Computed values

tetragonal ordered Mg0.8Hg0.2S (I4/m)
functional: r²SCAN
mass that the first step gives off as S: 7.0 %

triclinic YSbS4 (P-1)
functional: r2SCAN+rVV10
mass that the first step gives off as S: 4.7 %

tetragonal La5AgS8 (I-4)
functional: r²SCAN
mass that the first step gives off as S: 1.5 %